Computed values

r2SCAN with HSE06 band edges gives interstitial Ti in beta-MoSi2 (space group P6222) (remark: a lower state may be missing; a further charge may be stable; a charge may not be stable; this method missed its lab check) a max. stable charge state q of 2 e and a minimum stable charge q_min of 0.00 e.
DD-RSH-CAM gives Zn on Sb's site in orthorhombic Sb2Se3 (space group Pnma) (on the 4c site with 6 Se neighbours at a mean 2.95 Å) (remark: this method missed its lab check) a max. stable charge state q of 1 e and a minimum stable charge q_min of -1 e.
r2SCAN with HSE06 band edges predicts that interstitial Ru in rhombohedral YOF (space group R-3m) (remark: a lower state may be missing; the carriers may be the host's own; a charge may not be stable) has a max. stable charge state q of 5 e.
HSE06 predicts that F in an interstitial position (F_{i}) in CuAu-I AlGaAs2 (chemically ordered alloy) (remark: a lower state may be missing; this method missed its lab check) has a max. stable charge state q of 1 e and a minimum stable charge q_min of -1 e.
HSE06 predicts that H in an interstitial position (H_{i}) in monoclinic Al7ScN8 (space group Cm) (chemically ordered alloy) (remark: a lower state may be missing) has a max. stable charge state q of 1 e and a minimum stable charge q_min of -1 e.
DD-RSH-CAM predicts that H on the Se site (H_{Se}) in zinc-blende ZnSe (space group F-43m) (remark: this method missed its lab check) has a max. stable charge state q of 1 e and a minimum stable charge q_min of -1 e.
r2SCAN+rVV10 with HSE06 band edges predicts that Bi on Te's site in α-GeTe (space group R3m) (remark: this method missed its lab check) has a max. stable charge state q of 0.00 e and a minimum stable charge q_min of -1 e.
r2SCAN+rVV10 with HSE06 band edges gives F in an interstitial position (F_{i}) in h-BN (space group P63/mmc) (remark: a lower state may be missing; a further charge may be stable) a max. stable charge state q of 0.00 e and a minimum stable charge q_min of -1 e.
r2SCAN with HSE06 band edges gives Cr on the In site (Cr_{In}) in monoclinic Al7InN8 (space group Cm) (chemically ordered alloy) (remark: a further charge may be stable; a charge may not be stable; this method missed its lab check) a max. stable charge state q of 3 e.
r2SCAN with HSE06 band edges gives F on P's site in zinc-blende BP (space group F-43m) a max. stable charge state q of 1 e and a minimum stable charge q_min of -1 e.
r2SCAN+rVV10 with HSE06 band edges predicts that Si on Se's site in GeAsSe (space group Pnna) has a max. stable charge state q of 2 e and a minimum stable charge q_min of -2 e.
r2SCAN with HSE06 band edges predicts that N in an interstitial position (N_{i}) in c-In2O3 (remark: a lower state may be missing; a further charge may be stable) has a max. stable charge state q of 3 e and a minimum stable charge q_min of 0.00 e.